Computed values

Q: What does one-shot HSE06 on r2SCAN+rVV10 orbitals and geometries give for an m-ZrO2 (011) slab in vacuum (P21/c, 8 cation layers) (with 3 NH in place of 3 O per face in a 38 Å² surface unit cell) (remark: not checked against measurements; sensitive to the arrangement of H)?
A: The change in ionisation energy from the bare film (from the bulk band edge, mean of both faces) is -0.63 eV.

Q: What does one-shot HSE06 on r2SCAN+rVV10 orbitals and geometries give for a free-standing HfO2 slab (parent phase: antipolar orthorhombic Pbca, orientation: (001), cation layers: 6) (indexed in a 10.0 × 5.2 × 5.0 Å basis, double-sided HF adsorption, 2 per side per 52 Å² cell) (remark: not checked against measurements; sensitive to the arrangement of H)?
A: The change in ionisation energy from the bare film (from the bulk band edge, mean of both faces) is 0.48 eV.

Q: What does one-shot HSE06 on r2SCAN+rVV10 orbitals and geometries give for an unsupported w-AlN(10-10) film (P6_3mc, 6 cation layers) (2×1 surface unit cell, area 31 Å², NH3 adsorbed on both sides, 1 on each) (remark: not checked against measurements; sensitive to the arrangement of H)?
A: The change in ionisation energy from the bare film (from the bulk band edge, mean of both faces) is -1.74 eV.

Task: estimate the one-shot HSE06 on r2SCAN+rVV10 orbitals and geometries result for an m-Hf0.5Zr0.5O2 (-101) slab in vacuum (P21/c, 8 cation layers) (hafnium and zirconium occupying alternate planes, 1 HCl added to each face of the 35 Å² cell) (remark: not checked against measurements; sensitive to the arrangement of H).
Answer: change in ionisation energy from the bare film (from the bulk band edge, mean of both faces) 1.41 eV

Task: estimate the one-shot HSE06 on r2SCAN+rVV10 orbitals and geometries result for a free-standing rock-salt (Fm-3m) MgO(100) slab with 8 cation layers (2×2 surface unit cell, area 35 Å², HF adsorbed on both sides, 4 on each) (remark: not checked against measurements; it may have no barrier to the lower form; sensitive to the arrangement of H; only metastable).
Answer: change in ionisation energy from the bare film (from the bulk band edge, mean of both faces) 2.07 eV

Q: What does one-shot HSE06 on r2SCAN+rVV10 orbitals and geometries give for a freestanding (001)-oriented rutile TiO2 (P42/mnm) film 10 cation layers thick (2×2 surface unit cell, area 84 Å², HCl adsorbed on both sides, 4 on each) (remark: not checked against measurements; sensitive to the arrangement of H)?
A: The change in ionisation energy from the bare film (from the bulk band edge, mean of both faces) is 2.05 eV.

Q: What does one-shot HSE06 on r2SCAN+rVV10 orbitals and geometries give for an unsupported w-GaN(10-10) film (P6_3mc, 6 cation layers) (2×1 surface unit cell, area 33 Å², H2O adsorbed on both sides, 5 on each) (remark: not checked against measurements; some molecules are loosely bound and turn easily; sensitive to the arrangement of H)?
A: The change in ionisation energy from the bare film (from the bulk band edge, mean of both faces) is 0.91 eV.

Task: estimate the one-shot HSE06 on r2SCAN+rVV10 orbitals and geometries result for a free-standing (0001) film of 8 cation layers cut from α (corundum, R-3c) Al2O3 (indexed on a 4.8 × 4.8 × 13.0 Å cell, with 1 NH3 taken up on each face per 20 Å² cell) (remark: not checked against measurements; sensitive to the arrangement of H).
Answer: change in ionisation energy from the bare film (from the bulk band edge, mean of both faces) -3.92 eV